Computed values

Ag7Cu2 [R-3] by r²SCAN+rVV10 => density of states within about 0.2 eV of the Fermi energy 0.256 states/eV per atom
(10-10) Na3Sr3Sb2Bi surface [P-62m], 7.1 Å thin film by r2SCAN => ionization potential (IP) 3.07 eV
LaAuS2 [Pc], As substituting for S (As_S) (next to 2 Au), 1 out of 16 by TASK (remark: doubtful: the result may have an error that comes from the set-up or the analysis) => maximum atom-resolved spin moment 0.342 μB
KTlSe3 [Cmc2_1], Zn substituting for Tl (Zn_Tl), 1 out of 8 by r2SCAN (remark: doubtful) => ΔE_sub 1.06 eV
HfSiO4 [I41/amd], Br substituting for O, 1 in 24 by r2SCAN => lattice constant a 6.640 Å, unit cell dimension c 6.053 Å, ⟨d_NN⟩ at the dopant site 2.439 Å, relative change in volume per atom 4.076 %
(100) SrSiAs2O8 surface [C2/m], 11.8 Å thin film by r²SCAN+D4 => surface energy per unit area 2.21 J/m^2
Ni7Cu2 [P-31m], neutral Ni-on-Cu antisite (Ni_Cu), supercell of 27 atoms by PBEsol => density of states within about 0.4 eV of the Fermi energy 1.470 states/eV per atom, spin polarisation near the Fermi level -54.56 %, total magnetization of the cell 11.57 μB, maximum atom-resolved spin moment 0.583 μB
(100) U2SbN2 surface [I4/mmm], 3.8 Å thin film by PBEsol+D3(BJ)-ATM => surface energy per unit area 1.89 J/m^2